Simulation summary

1. BaLaI5 (C2/c): r2SCAN+D3(BJ) ε∞ (isotropic average) 4.673, static refractive index n(0) averaged over directions 2.162
2. CsHgBrCl2 (P21/m): DFT (PBEsol) ε∞ (isotropic average) 2.866, static refractive index n(0) averaged over directions 1.693
3. HgMg3Te4 (P-43m): DFT (PBEsol) (remark: doubtful) ε∞ (isotropic average) 7.206, static refractive index n(0) averaged over directions 2.684
4. InBiTa2O8 (P-1): DFT (r2SCAN) ε∞ (isotropic average) 5.249, static refractive index n(0) averaged over directions 2.291
5. Ba6SSe3Te2 (C2/m): DFT (PBEsol) ε∞ (isotropic average) 5.728, static refractive index n(0) averaged over directions 2.393
6. CsRbBr2F2 (I4mm): r2SCAN+D4 ε∞ (isotropic average) 2.736, static refractive index n(0) averaged over directions 1.654, refractive index difference ne − no 0.400
7. Ba3SrTaNbO9 (P3m1): r2SCAN+D3(BJ) ε∞ (isotropic average) 4.193, static refractive index n(0) averaged over directions 2.048, refractive index difference ne − no -0.062
8. zircon-type ScVO4 (I41/amd): AK13 ε∞ (isotropic average) 4.649, static refractive index n(0) averaged over directions 2.156, refractive index difference ne − no 0.198
9. FrSrF3 (Pm-3m): DFT (PBEsol) ε∞ (isotropic average) 2.421, static refractive index n(0) averaged over directions 1.556, refractive index difference ne − no 0.000
10. Cd2SnS4 (I-42m): DFT (r2SCAN) ε∞ (isotropic average) 5.187, static refractive index n(0) averaged over directions 2.278, refractive index difference ne − no 0.030
11. SrGaAlTe2S2 (Pnc2): DFT (r2SCAN) ε∞ (isotropic average) 5.517, static refractive index n(0) averaged over directions 2.349
12. Sc2PbTiO6 (R3): AM05+U ε∞ (isotropic average) 5.979, static refractive index n(0) averaged over directions 2.445, refractive index difference ne − no -0.083